Calculations on an In atom (with a share of the trapped electrons; neighbours O at 2.09, 2.17 and 2.18 Å; nearest metal In at 2.84 Å; 2.15 Å from the defect) at an O vacancy holding one H (charge -1; as H on metal; the missing O was bonded to 2 In and 2 Zn; nearest metals In at 1.7 Å, Zn at 1.9 Å, In at 2.1 Å, Zn at 2.4 Å and Ga at 3.4 Å) in amorphous InGaZnO4 (cooled at 3 K/ps) with LAK on r2SCAN geometries (remark: such values missed their lab check, which had only other elements; a learned potential made the glass; it may ionize in a larger cell; metals trap two of the electrons, and in HSE06 such forms are almost never as stable as charge +1) yield a ¹¹⁵In NMR quadrupolar coupling parameter C_Q of 324 MHz and a quadrupolar asymmetry of 0.76.

With r²SCAN, we obtain for an In atom (bonded to 6 O; 3.87 Å from the defect) at interstitial H (charge -1; as H on metal; nearest metals Zn at 1.6 Å, Zn at 1.8 Å, Zn at 2.2 Å, Zn at 3.3 Å and Zn at 3.3 Å) in amorphous InZnO_x (In/Zn = 1/5) (remark: such values missed their lab check, which had only other elements; a learned potential made the glass; usually not the lowest form at this charge; includes a lasting rearrangement of the glass) a ¹¹⁵In NMR quadrupolar coupling parameter C_Q of 106 MHz and a quadrupolar asymmetry of 0.66.